First-principles data

Formula & Symmetry & System & Theory & V/N [Å³/atom] \\
\hline
Si$_3$Ge$_5$ & R3m & +3% biaxial strain parallel to (0001) & HSE & 22.8 \\